{"formula": "monoclinic Ti2NbPd8", "sg": "C2/m", "xc": "DFT-PBEsol", "average DOS within approximately ±0.4 eV of the Fermi level [states/eV per atom]": 0.583, "isotropic shear modulus μ (Hill approximation) [GPa]": 74.71, "Young's modulus (Voigt–Reuss–Hill average) [GPa]": 199.4, "ν_VRH": 0.335, "polycrystalline longitudinal sound velocity [km/s]": 5.331, "polycrystalline shear wave velocity [km/s]": 2.658}
{"formula": "monoclinic ordered Hf0.5Ti0.5Te2", "sg": "P2/m", "case": "Y on the Hf site, 1 of 4 replaced", "xc": "rVV10", "average DOS within approximately ±0.4 eV of the Fermi level [states/eV per atom]": 0.395}